Calculated properties

Within PBEsol, hexagonal Ca₂Ag₂CTe (space group P6̄m2, hexagonal) is found to have a mass per unit volume of 5.573 g/cc, an average nearest-neighbor distance of 2.664 Å, a lattice parameter a of 4.351 Å, a unit-cell edge length c of 7.915 Å and an average Ca-site bond length (13 nearest neighbors) of 3.209 Å. ilmenite-type MnSnO3 (space group R-3) (at 6 GPa) was studied in PBEsol+U, where its magnetic moment equals 0.0 μB/atom. Within PBEsol, cubic SrCd₄La (space group F4̄3m, cubic) is found to have a calculated bandgap energy of 0.0 eV. cubic AlAs (space group Fm3̄m, cubic) (on the lattice of AlP) was studied in PBEsol, where its K0 equals 151 GPa. As measured, unstrained AlAs (F-43m) has a bulk modulus of 78.1 GPa.